Calculated properties

ωB97X-D3(BJ) predicts that the gas-phase abstraction Pt(CH3)2(cod) + NH2 → Pt(cyclo[CH2CH2CHCHCH2CHCHCH])(CH3)2 + NH3 (cod: 1,5-cyclooctadiene) has an entropy of the doublet transition state relative to the separated reactants at 298 K and 1 bar of -131.4 J/(mol K) and a zero-point vibrational energy contribution to the enthalpy of activation from separated reactants along the doublet path of -3.3 kJ/mol.

ωB97X-D3(BJ) gives the gas-phase abstraction Mo((CH3)3CN)2(N(CH3)2)2 + H → Mo((CH3)3CN)2(CH3NCH2)(N(CH3)2) + H2 an entropy of the doublet transition state relative to the separated reactants at 298 K and 1 bar of -99.0 J/(mol K) and a zero-point vibrational energy contribution to the enthalpy of activation from separated reactants along the doublet path of -5.0 kJ/mol.

ωB97X-D3(BJ) predicts that the gas-phase protolysis TaH3Cp2 + HCOOH → TaH2(HCOO)Cp2 + H2 has an activation entropy at 298 K and 1 bar relative to the separated reactants on the singlet surface of -165.2 J/(mol K) and a zero-point energy of the singlet transition state relative to the separated reactants of -3.0 kJ/mol.

ωB97X-D3(BJ) predicts that the gas-phase silylation Ni(tmeda)Cl2 + SiH2Cl2 → Ni(SiHCl2)(tmeda)Cl + HCl (tmeda: tetramethylethylenediamine) (remark: spin-contaminated) has an activation entropy at 298 K and 1 bar relative to the separated reactants on the singlet surface of -198.7 J/(mol K) and a zero-point energy of the singlet transition state relative to the separated reactants of -1.3 kJ/mol.

ωB97X-D3(BJ) predicts that the gas-phase ligand exchange NiH(tmeda)Cl + BH3 → NiH2(tmeda) + BH2Cl (tmeda: tetramethylethylenediamine) (remark: a ground state's spin is unsure) has an activation entropy at 298 K and 1 bar relative to the separated reactants on the singlet surface of -163.9 J/(mol K) and a zero-point energy of the singlet transition state relative to the separated reactants of 10.8 kJ/mol.

ωB97X-D3(BJ) predicts that the homogeneous gas-phase protolytic reaction between SnCl<sub>3</sub>F and HF producing SnCl<sub>2</sub>F<sub>2</sub> and HCl has an activation entropy at 298 K and 1 bar relative to the separated reactants on the singlet surface of -141.3 J/(mol K) and a zero-point energy of the singlet transition state relative to the separated reactants of -3.7 kJ/mol.

ωB97X-D3(BJ) gives the gas-phase ligand exchange TaH2I3 + SiH4 → TaH3I2 + SiH3I an activation entropy at 298 K and 1 bar relative to the separated reactants on the singlet surface of -153.1 J/(mol K) and a zero-point energy of the singlet transition state relative to the separated reactants of 7.3 kJ/mol.

ωB97X-D3(BJ) gives the homogeneous gas-phase protolytic reaction between GeCl<sub>4</sub> and CH<sub>3</sub>C(O)OH producing GeCl<sub>3</sub>OC(CH<sub>3</sub>)(O) and HCl an activation entropy at 298 K and 1 bar relative to the separated reactants on the singlet surface of -164.9 J/(mol K) and a zero-point energy of the singlet transition state relative to the separated reactants of -10.4 kJ/mol.

ωB97X-D3(BJ) predicts that the gas-phase protolysis Mo((CH3)3CN)2(N(CH3)2)2 + N2H4 → Mo((CH3)3CN)2(N(CH3)2)(NH2NH) + HN(CH3)2 has an activation entropy at 298 K and 1 bar relative to the separated reactants on the singlet surface of -206.3 J/(mol K) and a zero-point energy of the singlet transition state relative to the separated reactants of -1.1 kJ/mol.

ωB97X-D3(BJ) predicts that the formation of CuH(SiHCl<sub>2</sub>)(acac) from Cu(acac) and SiH<sub>2</sub>Cl<sub>2</sub> via gas-phase oxidative addition (acac: acetylacetonate) has a triplet-path activation entropy from the free reactants (298 K, 1 bar) of -162.4 J/(mol K) and a zero-point component of ΔH‡ for the S = 1 pathway vs. separated reactants of -1.9 kJ/mol.

ωB97X-D3(BJ) predicts that Zr(N(CH<sub>3</sub>)<sub>2</sub>)4(g) + CH<sub>3</sub>(g) → Zr(CH<sub>3</sub>NCH<sub>2</sub>)(N(CH<sub>3</sub>)<sub>2</sub>)3(g) + CH<sub>4</sub>(g) has an entropy of the doublet transition state relative to the separated reactants at 298 K and 1 bar of -125.9 J/(mol K) and a zero-point vibrational energy contribution to the enthalpy of activation from separated reactants along the doublet path of -2.2 kJ/mol.

ωB97X-D3(BJ) gives the gas-phase protolysis Si(CH3)(N(CH3)2)(OCH3)2 + CH3OH → Si(N(CH3)2)(OCH3)3 + CH4 an activation entropy at 298 K and 1 bar relative to the separated reactants on the singlet surface of -204.8 J/(mol K) and a zero-point energy of the singlet transition state relative to the separated reactants of -1.6 kJ/mol.

ωB97X-D3(BJ) gives the vapor-phase conversion of Pt(CH<sub>2</sub>CHCH<sub>2</sub>)<sub>2</sub> and N<sub>2</sub>O to PtO(CH<sub>2</sub>CHCH<sub>2</sub>)<sub>2</sub> and N<sub>2</sub> via oxygen transfer an activation entropy at 298 K and 1 bar relative to the separated reactants on the singlet surface of -114.2 J/(mol K) and a zero-point energy of the singlet transition state relative to the separated reactants of -7.7 kJ/mol.

ωB97X-D3(BJ) predicts that the gas-phase abstraction Ti(CH3CH(CH3)O)4 + H → Ti(CH3CH(CH2)O)(CH3CH(CH3)O)3 + H2 has an entropy of the doublet transition state relative to the separated reactants at 298 K and 1 bar of -95.9 J/(mol K) and a zero-point vibrational energy contribution to the enthalpy of activation from separated reactants along the doublet path of -6.2 kJ/mol.

ωB97X-D3(BJ) predicts that the homogeneous gas-phase protolytic reaction between SiH<sub>2</sub>IOH and H<sub>2</sub>O producing SiH<sub>2</sub>(OH)<sub>2</sub> and HI has an activation entropy at 298 K and 1 bar relative to the separated reactants on the singlet surface of -158.0 J/(mol K) and a zero-point energy of the singlet transition state relative to the separated reactants of 7.6 kJ/mol.

ωB97X-D3(BJ) predicts that the reaction Nb(N(CH<sub>3</sub>)<sub>2</sub>)5(g) + Si<sub>2</sub>H<sub>6</sub>(g) → Nb(N(CH<sub>3</sub>)<sub>2</sub>)4(SiH<sub>3</sub>)(g) + SiH<sub>3</sub>N(CH<sub>3</sub>)<sub>2</sub>(g) has an activation entropy at 298 K and 1 bar relative to the separated reactants on the singlet surface of -225.4 J/(mol K) and a zero-point energy of the singlet transition state relative to the separated reactants of 21.1 kJ/mol.

ωB97X-D3(BJ) gives the gas-phase oxidative addition of N2H4 to IrCl3 to form Ir(NH2)2Cl3 a triplet-path activation entropy from the free reactants (298 K, 1 bar) of -184.8 J/(mol K) and a zero-point component of ΔH‡ for the S = 1 pathway vs. separated reactants of -2.2 kJ/mol.

ωB97X-D3(BJ) predicts that the gas-phase abstraction channel Cu(iPr-amd) + O → Cu(CH<sub>3</sub>CH(CH<sub>3</sub>)NC(CH<sub>2</sub>)NCH(CH<sub>3</sub>)CH<sub>3</sub>) + OH (iPr-amd: N,N'-diisopropylacetamidinate) has a triplet-path activation entropy from the free reactants (298 K, 1 bar) of -133.9 J/(mol K) and a zero-point component of ΔH‡ for the S = 1 pathway vs. separated reactants of -11.4 kJ/mol.

ωB97X-D3(BJ) predicts that the gas-phase reaction Hf(CH3O)(MeCp)2(CH3) + cyclo[OSiH2OSiH2] → Hf(OSiH2OSiH2(cyclo[C(CH3)CHCHCHCH]))(CH3O)(MeCp)(CH3) (second reactant: a molecular model of a siloxane ring of two Si; surface modeled: silica) has an activation entropy at 298 K and 1 bar relative to the separated reactants on the singlet surface of -176.7 J/(mol K) and a zero-point energy of the singlet transition state relative to the separated reactants of 0.7 kJ/mol.

ωB97X-D3(BJ) predicts that the gas-phase ligand exchange WH2(CH3)4 + SiH4 → WH3(CH3)3 + SiH3CH3 has an activation entropy at 298 K and 1 bar relative to the separated reactants on the singlet surface of -180.9 J/(mol K) and a zero-point energy of the singlet transition state relative to the separated reactants of 18.0 kJ/mol.

ωB97X-D3(BJ) gives the gas-phase ligand exchange TaH2I3 + AlH3 → TaH3I2 + AlH2I an activation entropy at 298 K and 1 bar relative to the separated reactants on the singlet surface of -159.0 J/(mol K) and a zero-point energy of the singlet transition state relative to the separated reactants of 14.5 kJ/mol.

ωB97X-D3(BJ) gives the gas-phase protolysis TaH2Cp2I + HI → TaHCp2I2 + H2 an activation entropy at 298 K and 1 bar relative to the separated reactants on the singlet surface of -133.3 J/(mol K) and a zero-point energy of the singlet transition state relative to the separated reactants of 2.2 kJ/mol.

ωB97X-D3(BJ) predicts that the gas-phase insertion TiCpCl3 + SiF2 → Ti(SiClF2)CpCl2 has an activation entropy at 298 K and 1 bar relative to the separated reactants on the singlet surface of -185.0 J/(mol K) and a zero-point energy of the singlet transition state relative to the separated reactants of 3.6 kJ/mol.

ωB97X-D3(BJ) predicts that the vapor-phase conversion of WCl<sub>5</sub> to W(CH<sub>3</sub>C(O)O)Cl<sub>4</sub> by protonolysis with CH<sub>3</sub>C(O)OH (byproduct HCl) has an entropy of the doublet transition state relative to the separated reactants at 298 K and 1 bar of -160.1 J/(mol K) and a zero-point vibrational energy contribution to the enthalpy of activation from separated reactants along the doublet path of -7.4 kJ/mol.